{"compound": "wolframite-type scandium orthotantalate", "system": "(001) surface plane, 5.2 Å film", "method": "PBEsol", "VBM depth below vacuum [eV]": 6.9}
{"compound": "Cd2 Sb2 Sr1", "system": "(11-20)-oriented slab, about 9 Å thick, with As for the outermost Sb", "method": "WC", "VBM depth below vacuum [eV]": 3.8}
{"compound": "CdCl2-type NiI2", "space_group": "R-3m", "system": "sheet, 2 layers", "method": "rev-vdW-DF2", "remark": "not the ground state", "VBM depth below vacuum [eV]": 5.3}
{"compound": "S1 Te1 W1", "space_group": "R3m", "system": "two-dimensional (2D) nanosheet, 2 layers", "method": "PBE0@PBE", "remark": "doubtful", "VBM depth below vacuum [eV]": 3.8}
{"compound": "Cd1 Se1 Te1 Zn1", "space_group": "P3m1", "system": "(11-20) surface plane, 4.3 Å film", "method": "PBE", "VBM depth below vacuum [eV]": 5.8}
{"compound": "O2 Pb1 Sn1", "space_group": "Pmm2", "system": "two-dimensional (2D) nanosheet, 1 layer", "method": "r2SCAN+rVV10", "remark": "doubtful", "VBM depth below vacuum [eV]": 5.2}
{"compound": "Hg3 Se1 Te4 Zn2", "space_group": "R3m", "system": "(11-20) surface plane, 6.6 Å film", "method": "r2SCAN+D4", "VBM depth below vacuum [eV]": 5.3}
{"compound": "MgO", "system": "(110) film, about 12 Å thick, with Zn for the outermost Mg", "method": "PBEsol", "VBM depth below vacuum [eV]": 5.8}